crystal & symmetry & system & functional & result \\
\hline
NbIr3 & Pm-3m & Bi substituting for Ir, 1 in 24 & AM05 & DOS within ~0.4 eV of E$_F$ 0.441 states/eV per atom \\
Ni$_2$Fe & - & slab model of the (001) surface, thickness of about 9 Å, with substitution of the outermost Fe by Mn & DFT-PBEsol & DOS within ~0.2 eV of E$_F$ 0.927 states/eV per atom; spin polarization near E$_F$ -46.34 %; maximum atom-resolved spin moment 3.714 μB \\
Sn$_2$Sr & P-3m1 & bismuth-for-tin substitution, site fraction 1/18 & DFT-PBEsol & DOS within ~0.4 eV of E$_F$ 0.196 states/eV per atom \\
BaNb2O6 & C2/m & neutral Nb vacancy, 27-atom cell & DFT-r2SCAN & net spin magnetization integrated over the cell 3 μB; maximum atom-resolved spin moment 0.667 μB \\